Computed values

According to HSE06-D3(BJ)//r2SCAN+rVV10, the reaction O-H* + SiI4 → O-SiI3* + HI (first ligand exchange) on a-SiO2 at a surface coverage of 4.1 OH/nm² (1.45 nm² cell) (remark: one patch of a glass that a learned potential made) has a calculated HOMO–LUMO gap of the thin slab before reaction (including surface states) of 7.32 eV, a position of the slab's highest filled level on the vacuum scale prior to the reaction step of -9.09 eV, a lowest unoccupied eigenvalue of the slab prior to the step (E_vac = 0) of -1.78 eV, a calculated thin-slab Eg at the TS including surface states of 2.89 eV, a calculated post-reaction bandgap of the thin slab with surface states included and any volatile product desorbed of 4.71 eV and a vacuum-aligned highest occupied eigenvalue of the slab in the final state without any gas-phase product of -7.38 eV.
At the r2SCAN+rVV10 level, the reaction O-H* + O-Zr(C5H5)(NMe2)2* → (O)2Zr(C5H5)(NMe2)* + HNMe2 (later ligand exchange; following O-H* + ZrCp(NMe2)3 → O-Zr(C5H5)(NMe2)2* + HNMe2; the grafted Zr is bonded to two O and one OH of the surface) on hydroxylated m-HfO2(001) slab carrying 7.6 bridging OH groups per square nanometre (1.06 nm² cell) shows a calculated HOMO–LUMO gap of the thin slab before reaction (including surface states) of 3.66 eV and a calculated post-reaction bandgap of the thin slab with surface states included and any volatile product desorbed of 3.34 eV.